Within HSE06, tetragonal CdNO2Ta (space group P4mm, tetragonal) is found to have a density of 8.504 g/cm³, a mean distance to the nearest neighbour of 2.029 Å, a lattice constant a of 3.759 Å, a lattice constant c of 4.689 Å and a mean distance from the Cd site to its 8 nearest neighbours of 2.624 Å.